Bi₂GeTe₄ (R3̄m, no. 166), sheet, 2-layer stack | HSE06 | theoretical band gap: 0.99 eV; vs measured: bulk Bi2GeTe4 (R-3m): band gap = 0.18 eV